{"formula": "TiN", "sg": "Fm3̄m, #225", "case": "open step edge running parallel to [112̄] on Ti-terminated (111) terraces, step one layer high on the unreconstructed (7 11 9) vicinal surface (terrace width 13.4 Å), edge termination lowest in PBEsol energy at midway μ, least-coordinated atom Ti, 3-fold, N-rich by 1 atom per period relative to bulk and terrace stoichiometry", "xc": "r2SCAN+rVV10 on rescaled PBEsol geometries", "remark": "this method missed its lab check; a single point with large forces left, so relaxing it would change the energy; run without spin, though a magnetic state lies lower; the unreconstructed terrace may be unstable against steps", "step energy per repeat unit at the midpoint of the pure-element chemical potential limits [meV]": -1131, "ledge energy per unit length at the centre of the chemical potential window set by the pure elements [meV/Å]": -218.1, "E_step per period (Ti-rich, μ_Ti = μ of pure Ti) [meV]": 914, "E_step per period (N-rich, μ_N = μ of pure N) [meV]": -3177}
{"formula": "Co", "sg": "P6₃/mmc, #194", "case": "step running along the [1̄21̄0] direction on the (101̄0) facet, vicinal surface: (202̄1), unreconstructed, step height: one layer, terrace width: 7.9 Å, terrace termination: short d12, edge termination: lowest PBEsol energy, min. CN: 8 (Co)", "xc": "DFT-PBEsol", "remark": "the same calculation in r2SCAN+rVV10 missed its lab check", "formation energy per step-edge period [meV]": 321, "E_step per unit length [meV/Å]": 130.7}